Computed values

AlSbCl8 [Cmcm, #63] | r2SCAN+D4 | lattice energy (E_latt): 81.5 kJ/mol
KCuZnTe2 [I-4m2] | r2SCAN+rVV10 | mean atomic volume: 26.5 Å^3/atom
Ti2MoPb [P42/mmc, #131] | r2SCAN | enthalpy of formation: 0.02 eV atom⁻¹
La4Al5Si3H4 [Pmm2, #25] | PBE | enthalpy of formation: -0.51 eV atom⁻¹